We ran PBEsol on Mg3Zn3S5Se (#156) and found that its energy of formation is -1.08 eV per atom.

When TiVN (P3m1) is calculated with SOGGA, the energy of formation is -1.28 eV per atom.

We ran HSE06 on LuNbAl4 (#216) and found that its energy of formation is -0.45 eV per atom.

When CoAl (#198) is calculated with SevenNet-l3i5 (machine-learned potential), the energy of formation is -0.52 eV per atom. Measurements on CoAl (Pm-3m) find a formation enthalpy of -110 kJ/mol.

We ran SCAN on ScTaO4 (I-4m2) and found that its energy of formation is -3.48 eV per atom.

When Y3BiS4Se2 (#6) is calculated with HSE06+D3(BJ), the energy of formation is -1.86 eV per atom.

We ran BEEF-vdW on Ca3La3Rh3PdPt2 (C2) and found that its energy of formation is -0.80 eV per atom.

When BeB2C2 (Pnnm) is calculated with MACE-MPA-0 (machine-learned potential), the energy of formation is 0.02 eV per atom.

When ZnAlPS (#160) is calculated with PET-MAD-S 1.6 (machine-learned potential), the energy of formation is -0.89 eV per atom.

When AuRhTe2 (#166) is calculated with AM05, the energy of formation is -0.02 eV per atom.

When ordered Sn0.6Si0.4 (#160) is calculated with r²SCAN+D3(BJ)-ATM, the energy of formation is 0.14 eV per atom.

When Tl2HSBr (#11) is calculated with r2SCAN, the energy of formation is -0.62 eV per atom.